Calculated properties

SnReS3Se (space group P3m1) (-0.75% biaxial strain in the (0001) plane) was studied in PBE+D3(BJ), where its unit cell dimension a equals 3.420 Å, its length of lattice vector c equals 23.77 Å, its theoretical density equals 6.623 g cm⁻³, its average nearest-neighbor distance ⟨dNN⟩ equals 2.512 Å, its shortest S–neighbor distance in the first coordination shell equals 2.409 Å and its maximum first-shell bond length around sulfur equals 2.579 Å.

magnesium germanium nitride (space group P3m1, No. 156) (at 12 GPa) was studied in PBEsol, where its unit cell dimension a equals 3.132 Å, its length of lattice vector c equals 5.241 Å, its theoretical density equals 4.662 g cm⁻³, its average nearest-neighbor distance ⟨dNN⟩ equals 1.841 Å and its Ge-site bond distance averaged over the first neighbor shell equals 1.737 Å. In the lab, MgGeN2 (Pna21) at ambient pressure shows a density of 4.41 g/cm³ (X-ray density, X-ray powder diffraction).

ordered PbS₀.₂Te₀.₈ (space group I4/mmm, No. 139) was studied in PBE, where its unit cell dimension a equals 4.583 Å, its length of lattice vector c equals 32.25 Å, its theoretical density equals 7.739 g cm⁻³ and its average nearest-neighbor distance ⟨dNN⟩ equals 3.154 Å.

ordered Hf₀.₅Zr₀.₅N (space group Pmma, No. 51) (under biaxial strain of -1.2% in the (010) plane) was studied in r2SCAN, where its unit cell dimension a equals 5.387 Å, its unit-cell parameter b equals 3.181 Å, its length of lattice vector c equals 5.408 Å, its theoretical density equals 10.67 g cm⁻³, its average nearest-neighbor distance ⟨dNN⟩ equals 2.248 Å and its shortest Zr–neighbor distance in the first coordination shell equals 2.250 Å.